We ran r2SCAN on ScTiGe (P4/nmm, no. 129) and found that its lattice constant a is 3.905 Å, its lattice constant c is 7.301 Å, its density is 4.934 g/cm³, its mean distance to the nearest neighbour is 2.766 Å and its mean distance from Ge to its 9 nearest neighbours is 2.791 Å. We ran r2SCAN on Sr2H2O2ClBr (P3m1, no. 156) and found that its lattice constant a is 4.175 Å, its lattice constant c is 10.26 Å, its density is 3.479 g/cm³, its mean distance to the nearest neighbour is 1.826 Å and its mean distance from Sr to its 3 nearest neighbours is 2.497 Å. When A15 Mo3Sn (Pm-3n) is calculated with r2SCAN, the lattice constant a is 5.094 Å, the density is 10.22 g/cm³, the mean distance to the nearest neighbour is 2.622 Å and the mean distance from Mo to its 14 nearest neighbours is 2.960 Å. In experiments on Mo3Sn (Pm-3n), a = 5.094 Å (A15). We ran HSE06+D3 on a nanosheet of ZrSeHI (two layers, parallel, Se over H) and found that its lattice constant a is 3.668 Å, its height between the outermost atoms is 11.11 Å and its spacing of the two layers' centres is 7.315 Å. We ran r2SCAN on Hf3Ru2Ir (P4/mmm, no. 123) and found that its lattice constant a is 3.264 Å, its lattice constant c is 9.591 Å, its density is 15.11 g/cm³, its mean distance to the nearest neighbour is 2.803 Å and its mean distance from Hf to its 8 nearest neighbours is 2.808 Å. When HfMn4Zn (F-43m, no. 216) is calculated with PBEsol, the lattice constant a is 6.701 Å, the density is 10.23 g/cm³, the mean distance to the nearest neighbour is 2.489 Å and the mean distance from Mn to its 6 nearest neighbours is 2.369 Å. When beta-gallium mononitride is calculated with r2SCAN, the lattice constant a is 4.506 Å, the density is 6.077 g/cm³, the mean distance to the nearest neighbour is 1.951 Å and the mean distance from Ga to its 4 nearest neighbours is 1.951 Å. As measured, it has a = 4.52 Å (3C, 298 K) and a density of 6.095 g/cm³ (zincblende). We ran r2SCAN on YNi4In (F-43m) and found that its lattice constant a is 6.994 Å, its density is 8.514 g/cm³, its mean distance to the nearest neighbour is 2.599 Å and its mean distance from Ni to its 6 nearest neighbours is 2.473 Å. When YNi4In (F-43m) is measured, a = 7.034 Å (MgCu4Sn type). We ran r2SCAN on W2B (tungsten hemiboride) (I4/mcm, no. 140) and found that its lattice constant a is 5.562 Å, its lattice constant c is 4.757 Å, its density is 17.09 g/cm³, its mean distance to the nearest neighbour is 2.381 Å and its mean distance from W to its 15 nearest neighbours is 2.761 Å. In the lab, it shows a = 5.564, c = 4.74 Å (γ, tetragonal) and a density of 17.14 g/cm³ (γ, tetragonal). When Sc4Mn4Si3Ge (Pm, no. 6) is calculated with r2SCAN, the lattice constant a is 6.739 Å, the lattice constant b is 3.864 Å, the lattice constant c is 7.819 Å, the density is 4.539 g/cm³, the mean distance to the nearest neighbour is 2.614 Å and the β of the conventional cell is 90.18 °. When Rh3Pt (I4/mmm, no. 139) is calculated with r2SCAN, the lattice constant a is 3.837 Å, the lattice constant c is 7.687 Å, the density is 14.78 g/cm³, the mean distance to the nearest neighbour is 2.713 Å and the mean distance from Pt to its 12 nearest neighbours is 2.715 Å. When W2B3 (Cmcm) is calculated with r2SCAN, the lattice constant a is 3.217 Å, the lattice constant b is 19.01 Å, the lattice constant c is 3.067 Å, the density is 14.17 g/cm³, the mean distance to the nearest neighbour is 2.008 Å and the mean distance from B to its 2 nearest neighbours is 1.808 Å.